Within HSE06 + one-dimensional multiphonon theory, substitutional Cl on the P site (Cl_P) in GaP (gallium(III) phosphide) (net spin 0 μB at charge +2 and 1 μB at charge +1) (remark: one charge is never the lowest (negative U); other routes probably dominate; such values missed their lab check badly, and real capture can be far faster) is found to have an electron trapping cross-section at 300 K, direct multiphonon mechanism, trap charge +2 before capture of 1e-22 cm², an electron trapping cross-section at 150 K, direct multiphonon mechanism, trap charge +2 before capture of 1.9e-23 cm², an electron trapping cross-section at 450 K, direct multiphonon mechanism, trap charge +2 before capture of 7e-22 cm², a direct multiphonon electron capture coefficient at 300 K for the defect in charge state +2 of 1.9e-15 cm³/s and an activation energy of the electron capture cross-section near 300 K, charge state +2 of 0.10 eV.
Within DD-RSH-CAM, substitutional N on the O site (N_O) in ZnMgO₂ (#26) (an ordered alloy, on the 2a site with 2 Mg + 2 Zn neighbours at a mean 1.98 Å) (remark: the host's gap may be too wide; this method missed its lab check) is found to have a (3+/0) defect level above the top of the valence band of 2.33 eV, a (3+/0) defect level below the bottom of the conduction band of 3.40 eV, a (0/-) defect level above the top of the valence band of 3.88 eV and a (0/-) defect level below the bottom of the conduction band of 1.85 eV.